Simulation summary

We ran r2SCAN+U on monoclinic Sr2YUO6 (No. 14) and found that its sizes of spin moments (with spin-orbit coupling, U) is 0.84 μB and its net spin moment (with spin-orbit coupling) is 0.95 μB per formula unit.
When Li2Fe2NpO6 (C2/m) is calculated with r2SCAN+U, the sizes of spin moments (with spin-orbit coupling, Fe) is 3.41 μB and the sizes of spin moments (with spin-orbit coupling, Np) is 1.08 μB.
When Eu2Re6S11 (R-3c) is calculated with r2SCAN, the sizes of spin moments (with spin-orbit coupling, Eu) is 6.82 μB and the net spin moment (with spin-orbit coupling) is 13.95 μB per formula unit.
We ran r2SCAN on Ti6Rh5Au (Immm) and found that its sizes of spin moments (with spin-orbit coupling, Ti) is 0.41 μB.